Computed values

We ran r2SCAN meta-GGA on an interstitial C segregant at a Σ9 symmetric tilt grain boundary in BCC W (boundary plane (114), tilt axis [1-10]) (one C atom per 0.21 nm² of boundary, pulled along its normal at 0 K with the lateral lattice held, 34-site bicrystal 4.5 Å across at its narrowest with boundaries 13 Å apart) and found that its mean lateral stress (at the highest normal stress, tension positive) is 25.8 GPa and its shear stress on the boundary plane (at the highest normal stress) is 0.0 GPa.
We ran r2SCAN meta-GGA on Re substituting for Mo at the Σ5 (310)[001] symmetric tilt grain boundary in bcc Mo (one Re atom per 0.31 nm² of boundary, pulled along its normal at 0 K with the lateral lattice held, 52-site bicrystal 5.2 Å across at its narrowest with boundaries 13 Å apart) and found that its mean lateral stress (at the highest normal stress, tension positive) is 15.5 GPa and its shear stress on the boundary plane (at the highest normal stress) is 0.0 GPa.